r²SCAN ΔSCF run on amorphous In-Ga oxide (In:Ga = 2:1), Ga atom (neighbours O at 1.82, 1.82, 1.85 and 1.95 Å; nearest metal In at 3.04 Å; 3.04 Å from the defect) at interstitial H (charge +1; as a hydroxyl; nearest metals In at 2.5 Å, In at 2.5 Å, In at 2.6 Å, In at 2.9 Å and Ga at 3.0 Å) (remark: not checked against measurements; a learned potential made the glass; without the cell's charged background, about 0.2 eV higher per unit of positive charge) finished: core-level Ga 2p binding-energy shift (relative to its element's mean in the defect-free film) = -0.30 eV